According to r2SCAN+rVV10, TlEu2Br6 (space group P-31m) has an on-site magnetic moment m_Eu of 6.50 μ_B and an on-site magnetic moment m_Br of -0.03 μ_B. At the DFT (r2SCAN) level, CaCo2Ga5 (space group Immm) shows a principal component of the electric field gradient at the calcium site of 2.12 ×10²¹ V/m², a quadrupole asymmetry parameter for calcium of 0.33, an abs(C_Q) for Ca of 2.09 MHz, a highest nuclear quadrupole resonance frequency of calcium of 0.443 MHz, a principal component of the electric field gradient at the cobalt site of 0.80 ×10²¹ V/m² and a quadrupole asymmetry parameter for cobalt of 0.68. At the r2SCAN shifted to the HSE06 gap level, TlH2Cl3 (space group C2/c) shows a refractive index at 40° from [001] at a wavelength of 589 nm of 1.76, a RI at 589 nm (along b) of 1.88 and a refractive index at 589 nm in a direction 16° from the a axis of 1.89. According to DFT (r2SCAN), Ba3Pt2In3 (space group Cmcm) has an unscreened Drude ħω_p of 2.82 eV, a minimum Drude plasma frequency over polarization directions of 1.89 eV, a lowest plasmon energy of 9.74 eV, a −Re(ε)/Im(ε) at a wavelength of 633 nm of 0.35, a solar absorptance of an opaque sample of 46 % and a T_lum (film thickness 10 nm) of 40 %. At the r2SCAN+rVV10 level, HfGeTe3 (space group Pnma) shows a calculated lowest direct bandgap of 0.29 eV and a calculated electronic band gap E_g with SOC included of 0.13 eV. According to DFT (r2SCAN), Pd5AlSb (space group P4/mmm) (remark: metallic, and in good metals electrons carry most of the heat) has a ratio of bulk modulus to shear modulus of 2.60, a longitudinal sound velocity of 4.93 km/s, a transverse sound velocity of 2.49 km/s, an average sound speed v_avg of 2.79 km/s, a characteristic Debye temperature Θ of 327 K and a minimum lattice contribution to the thermal conductivity of 0.85 W/(m·K). According to r2SCAN+U, Rb2NpF8 (space group I4/mmm) has an absolute local spin moment on Np including SOC of 0.86 μ_B and a net spin moment μ_S from a spin-orbit calculation of 0.90 μB per formula unit. At the r2SCAN+rVV10 level, La2U2Se7 (space group Imm2) shows a principal component of the electric field gradient at the lanthanum site of 10.5 ×10²¹ V/m², a quadrupole asymmetry parameter for lanthanum of 0.44, an abs(C_Q) for La of 52.5 MHz and a highest nuclear quadrupole resonance frequency of lanthanum of 11.0 MHz. At the DFT (r2SCAN) level, Ca5Ag4Ge (space group P4/mmm) shows a Re ε_r at 633 nm wavelength of -7.5 and an imaginary relative permittivity (2nk) at 633 nm of 6.8. At the r2SCAN+rVV10 level, PaSe5 (space group Cmcm) shows a total DOS at the Fermi energy calculated with SOC of 0.12 per eV per atom. At the r2SCAN+rVV10 shifted to the HSE06 gap level, RbYSe4 (space group P4/nbm) shows a calculated offset of the absorption onset above the band gap of 1.20 eV, a photon energy hν at the 10 per micron onset of direct absorption of 2.73 eV, a direct-transition absorption coefficient α(589 nm) of 0.00 per μm and an ideal PCE at 0.5 μm absorber thickness (direct transitions only) of 5.9 %. At the DFT (r2SCAN) level, Cr5Ir6Si (space group Immm) shows a total magnetic moment per atom of 0.0 Bohr magnetons per atom. According to r2SCAN+U, GdCo2CmO6 (space group Pmc21) has an E_f of -2.5 eV atom⁻¹. At the r2SCAN+U level, CePuI4 (space group Imma) shows an E_f of -1.5 eV atom⁻¹. At the DFT (r2SCAN) level, monoclinic praseodymium aluminum borate shows an energy separation between the two highest valence bands of 0.00 eV. According to DFT (r2SCAN), Ni2RuPt (space group P4/mmm) has a Re ε_r at 633 nm wavelength of -26 and an imaginary relative permittivity (2nk) at 633 nm of 28.